Computed values

MS1 gives PbCd2Se2S in Cm, monoclinic (remark: doubtful) a me* of 0.45 m0.

mBJ gives AgZn2AlTe4 in I-42m a me* of 0.17 m0.

PBEsol gives RaSnO3 in Pm-3m, cubic a me* of 0.11 m0.

SCAN+rVV10 predicts that InAl3As2Sb2 in Cm has a me* of 0.16 m0.

r2SCAN predicts that LaLu3Se4F4 in Imm2, orthorhombic has a me* of 0.39 m0.

PBEsol gives CaSrGe in F-43m, cubic a me* of 0.46 m0.

optB88-vdW predicts that Li5AgH4At2 in C222, orthorhombic (remark: doubtful) has a me* of 0.66 m0.

r2SCAN predicts that Pb2Sn2SeS2Te in Cm, monoclinic has a me* of 0.14 m0.

HSE12 gives Sc2GeO5 in Cmc2_1, orthorhombic a me* of 0.62 m0.

r2SCAN predicts that Hg2V2O7 in C2/m, monoclinic has a me* of 1.15 m0.

r2SCAN gives KNa2P in R3m, rhombohedral a me* of 0.14 m0.

r²SCAN+D3(BJ) predicts that Ag2H6N2IBr in Pm has a me* of 0.38 m0.

PBEsol gives Sc2O2Se in P-3m1, trigonal a me* of 0.74 m0.

HLE17 predicts that Ca2Mg4SSe5 in P-1, triclinic (remark: doubtful) has a me* of 0.23 m0.

r2SCAN predicts that Sc4InAl3N8 in R3m has a me* of 0.43 m0.

PBEsol predicts that Ag2Bi2SeSF4 in Amm2, orthorhombic has a me* of 0.62 m0.